Computed values

LaNiIn in P-62m was studied in DFT (r2SCAN), where its density equals 7.74 g/cm³, its energy above competing phases equals 41 meV/atom, its cohesive energy equals 4.16 eV/atom and its states at Fermi level equals 0.94 per eV per atom.

trigonal Si₅C₂N₄ in P31m was studied in DFT (PBE), where its net moment equals 0.00 μB per atom.

Within DFT (r2SCAN), tetragonal YCoC in P4₂/mmc is found to have a bulk modulus of 135 GPa.

Within PBEsol+DMFT at 600 K with a fixed double counting, orthorhombic LaCo₂GeC in Cmcm is found to have a magnetic ions' share of the states at the poorer edge of the gap by DMFT, taken as 0 if there is no gap or a wide band sets it of 0.0 %.

monoclinic Al₃SbSe₄ in P2₁/m was studied in r2SCAN+rVV10, where its calculated band gap equals 1.36 eV.

orthorhombic NaMnCrS₄ in Imma was studied in DFT (PBE), where its volume equals 19.8 Å³ per atom.

La6MgZr6F44 in F-43m was studied in PBE0, where its calculated band gap equals 9.29 eV.

Within DFT (r2SCAN), Mg2TcO4 in Imm2 is found to have a density of 4.59 g/cm³, an energy above competing phases of -6 meV/atom and a cohesive energy of 5.43 eV/atom.

Within DFT (r2SCAN), trigonal KLiZn₂P₂ in P3̄m1 is found to have an energy of formation of -0.58 eV per atom.

Within r2SCAN+rVV10, triclinic Tl₂SnTe₂ in P1 (nonmagnetic calculation) is found to have a volume of 33.5 Å³ per atom.

orthorhombic Y₁₂Ni₅Cu₂ in Imm2 was studied in DFT (r2SCAN), where its net moment equals 0.13 μB per atom.

cubic Tl₂SiCl₆ in Fm3̄m was studied in DFT (r2SCAN), where its energy of formation equals -1.28 eV per atom.

Within DD-r2SCANH with spin-orbit coupling, BaAgSF in P4/nmm is found to have an excess of the least direct gap over the band gap by DD-r2SCANH of 0.00 eV.

tetragonal BaIr₂SnGe in P4/nmm was studied in DFT (r2SCAN), where its energy of formation equals -0.56 eV per atom.

tetragonal ordered Hg₀.₂₅Zn₀.₇₅S in I4̄2m was studied in DFT (r2SCAN), where its volume equals 21.0 Å³ per atom.

Within DFT (r2SCAN), tetragonal Ba₂MnSbO₆ in I4/mmm is found to have a calculated least direct gap of 0.84 eV.

Within r2SCAN+rVV10, rhombohedral TiTaNb₅Mo in R3m is found to have a density of 9.44 g/cm³, a cohesive energy of 6.68 eV/atom and a states at Fermi level of 0.94 per eV per atom.

Within r2SCANh, trigonal TlScMo₂O₈ in P3̄m1 is found to have a calculated band gap of 4.77 eV.

Within DFT (r2SCAN), CaSc2HfO6 in R3 is found to have an energy of formation of -3.71 eV per atom.

Experiment gives V2O3F (rutile, P42/mnm) a density of 4.57 g/cm³ (X-ray density, X-ray cell). Within r2SCAN+U, monoclinic V₂O₃F in Pc is found to have a density of 4.55 g/cm³ and an energy above competing phases of 27 meV/atom.

monoclinic Cs₂ZnSn₄ in P2/c was studied in DFT (PBE), where its calculated band gap equals 0.82 eV.

Within DFT (r2SCAN), Ba2SrNb2O8 in P21/c is found to have a density of 5.12 g/cm³, an energy above competing phases of 64 meV/atom and a cohesive energy of 6.33 eV/atom.

Within r2SCAN+U, orthorhombic Sr₃BiFe₄O₁₂ in Pmm2 is found to have an energy of formation of -2.04 eV per atom.

Within r2SCAN+rVV10, PbFCl-type CaBrF in P4/nmm is found to have a calculated excess of a free layer's least direct gap over its band gap of 0.07 eV, a depth of a free layer's highest filled level below the vacuum's of 7.89 eV, a step in the vacuum level across a free layer of 0.00 eV, a calculated excess of a free layer's band gap over the crystal's of 0.23 eV and a net moment of a free layer of 0 μB per nm².

Within DFT (PBE), rhombohedral MgZr₃Cu₄ in R3̄m is found to have a density of 6.72 g/cm³, a cohesive energy of 4.41 eV/atom and a states at Fermi level of 0.99 per eV per atom.

monoclinic Sr₂CrSbO₆ in C2/m was studied in r2SCAN+rVV10, where its calculated band gap equals 1.70 eV.

trigonal Li₃Cr₃V₂S₈ in P3̄m1 was studied in DFT (r2SCAN), where its volume equals 15.5 Å³ per atom.

Within DFT (r2SCAN), Cs2Cu3CdSe4 in P-4m2 is found to have a density of 5.70 g/cm³, an energy above competing phases of 34 meV/atom, a cohesive energy of 3.15 eV/atom and a states at Fermi level of 0.46 per eV per atom.

Within r2SCAN+U, rhombohedral Co₃Fe₂GeO₈ in R3m is found to have a net moment of 0.64 μB per atom.

orthorhombic LuBiTe₂S in Pnma was studied in r2SCAN+D4, where its net moment equals 0.00 μB per atom.

Within DFT (PBE), monoclinic SmNi₂Sn₂ in P2₁/m is found to have a shear modulus of 25.4 GPa and a Young's modulus of 70 GPa.

Os3As4Te2 in Pnnm was studied in r2SCAN+rVV10, where its net moment equals 0.00 μB per atom.